Calculated properties

PBE predicts that the HfSiC2(11-20) surface [R3m] (film 5.0 angstroms in thickness) has an electron affinity of 3.62 eV.
r2SCAN predicts that the sodium nitrite(010) surface [Imm2] (film 11.0 angstroms in thickness) has an electron affinity of 4.22 eV.
LAK predicts that an ultrathin sheet of GeBiSbTeSe3 (remark: doubtful) has an electron affinity of 4.67 eV.
revPBE gives an ultrathin sheet of antimony(III) telluride an electron affinity of 4.01 eV.
HSE06@PBE gives an ultrathin sheet of zinc chloride [R-3m] (1 monolayer) an electron affinity of 2.84 eV.
PBEsol gives the (0001) surface of α-quartz GeO2 [P3221] (5.7 Å film) an electron affinity of 6.23 eV.
LDA predicts that the cinnabar-type mercury selenide(10-10) surface [P3_121] (film 9.8 angstroms in thickness) has an electron affinity of 4.89 eV.
HSE06 predicts that the thorium germanate(001) surface [I4_1/a] (film 5.7 angstroms in thickness) has an electron affinity of 2.33 eV.
PBE predicts that the bismuth disulfide(001) surface [C2/m] (film 13.2 angstroms in thickness) has an electron affinity of 3.87 eV.
LDA predicts that the InAlS3(11-20) surface [R3c] (film 6.4 angstroms in thickness) has an electron affinity of 5.13 eV.
PBE predicts that the ordered ZnS0.5Se0.5(010) surface [Pmc2_1] (film 6.8 angstroms in thickness) has an electron affinity of 3.83 eV.
HSE06+D3(BJ) gives an ultrathin sheet of indium monotelluride [P-6m2] (thickness of 2 layers) (remark: doubtful) an electron affinity of 3.77 eV.